| formula | space group | case | method | remark | formation energy [eV] |
|---|---|---|---|---|---|
| CaSc2CO2 | I4/mmm | neutral Ca vacancy, 30-atom cell, from the pure elements | DFT-PBE | - | 2.85 |
| Mo4 S3 Se2 Te3 | Cm | V_{Mo}[0] center (next to 1 S, 2 Se and 3 Te), 24-atom supercell, elemental reference states | r2SCAN+rVV10 | doubtful: it includes the strain energy of another functional's geometry | 3.80 |
| K2PtCl4 | P4/mmm | neutral K vacancy, 28-atom cell, from the pure elements | DFT-r2SCAN | - | 4.64 |
| carborundum | P63mc | Cu_{i}[0] center, +3.6% biaxial (0001) strain, 32-atom supercell, Si-rich conditions | revPBE | doubtful: it includes the strain energy of another functional's geometry | 5.59 |
| Hf2ZrS6 | P-3m1 | neutral S-on-Zr antisite, 36-atom cell, from the pure elements | PBE+D3(BJ) | - | 6.22 |
| Ge5Si | Cm | neutral H interstitial, 30-atom cell, Ge-rich | DFT (LDA) | doubtful: it includes the strain energy of another functional's geometry | 0.81 |
| In2GaAlO6 | R3 | neutral Al-on-Ga antisite, 40-atom cell, from the pure elements | DFT (LDA) | doubtful: it includes the strain energy of another functional's geometry | -2.63 |
| rock-salt indium mononitride | Fm-3m | In_{i}[0] center, 32-atom simulation cell, N-rich chemical potentials | DFT-PBEsol | doubtful | 7.89 |
| Al2AsP | P-4m2 | neutral As vacancy, 32-atom cell, from the pure elements | PBEsol+D3(BJ) | doubtful: it includes the strain energy of another functional's geometry | 4.14 |
| N1 Zr2 | P42/mnm | O_{i}[0] center, 24-atom simulation cell, Zr-rich chemical potentials | DFT (LDA) | doubtful: it includes the strain energy of another functional's geometry | -5.21 |
| rhombohedral BiFeO3 | R3c | neutral Bi vacancy, 40-atom cell, from the pure elements | r2SCAN+rVV10 | doubtful: it includes the strain energy of another functional's geometry | 4.65 |
| As1 Cu1 O6 Sr2 | Fm-3m | V_{Cu}[0] center, 40-atom supercell, elemental reference states | DFT-PBEsol | - | 3.14 |
| C1 Ge3 Si4 | Amm2 | H_{i}[0] center, 32-atom supercell, elemental reference states | DFT-PBE | - | -0.98 |
| Al2 Mg1 | Cmmm | V_{Al}[0] center (site 2 of 3), 36-atom simulation cell, Mg-rich chemical potentials | DFT-PBE | - | 0.67 |
| Al1 N5 Sc3 Y1 | Cm | V_{N}[0] center (next to 4 Sc and 2 Y), 50-atom supercell, elemental reference states | r2SCAN+D3(BJ) | doubtful: it includes the strain energy of another functional's geometry | 4.21 |
| ZrBr3 | P63/mcm | neutral Zr vacancy, 24-atom cell, Zr-rich | DFT-r2SCAN | doubtful: it includes the strain energy of another functional's geometry | 1.51 |
| Ba1 Cd2 Sb2 | P-3m1 | V_{Cd}[0] center, 30-atom supercell, elemental reference states | PET-OMat-S (machine-learned potential) | - | 1.39 |
| MgZnO2 | R3m | neutral Mg vacancy, 28-atom cell, from the pure elements | DFT-PBEsol | - | 8.84 |
| S1 Se3 Ta1 W1 | P3m1 | V_{Se}[0] center (site 2 of 3), 24-atom supercell, elemental reference states | PET-OMAD-S (machine-learned potential) | doubtful: it includes the strain energy of another functional's geometry | 2.72 |
| Ga6P3Sb2As | P1 | neutral P-on-Ga antisite (site 2 of 3), 48-atom cell, from the pure elements | r2SCAN+D3(BJ) | doubtful: it includes the strain energy of another functional's geometry | 2.34 |
| SnGe4C | P3m1 | neutral Ge vacancy (next to 4 Ge), 24-atom cell, from the pure elements | PET-OMat-S (machine-learned potential) | - | -0.10 |
| calcium disilicide | P4332 | V_{Ca}[0] center, 24-atom simulation cell, Si-rich chemical potentials | DFT (LDA) | doubtful: it includes the strain energy of another functional's geometry | 1.70 |
| Ge3 N8 Si2 Sn1 | Pm | V_{N}[0] center (site 2 of 8), 28-atom supercell, elemental reference states | DFT-PBEsol | - | 1.90 |
| Al1 In1 S3 | R-3 | V_{In}[0] center, 30-atom supercell, elemental reference states | DFT-PBE | - | 4.75 |